Computed values

We ran transition-state theory with Eckart tunneling on r2SCAN-D4//ωB97X-D3(BJ) on the gas-phase silylation NiCl2 + Si2Cl6 → Ni(SiCl3)Cl + SiCl4 (remark: not checked against measurements; needs a change of spin, so may be far slower) and found that its log10 of the HPL rate coefficient (cm³ molecule⁻¹ s⁻¹) on the triplet PES at 100 °C is -22.3, its log10 of the HPL rate coefficient (cm³ molecule⁻¹ s⁻¹) on the triplet PES at 200 °C is -20.5, its log10 of the HPL rate coefficient (cm³ molecule⁻¹ s⁻¹) on the triplet PES at 300 °C is -19.3 and its log10 of the HPL rate coefficient (cm³ molecule⁻¹ s⁻¹) on the triplet PES at 400 °C is -18.5.
When a freestanding [110]-oriented nanowire, 0.57 nm in diameter, of purple gold (space group Fm$\bar{3}$m) (6 atoms per unit cell, composition Al$_{4}$Au$_{2}$) is calculated with PBEsol + non-self-consistent spin-orbit coupling on rescaled r2SCAN geometries (remark: partly reconstructed from the ideal cut; run without spin, though it may be magnetic), the density of states at the Fermi level is 0.456 states/(eV atom).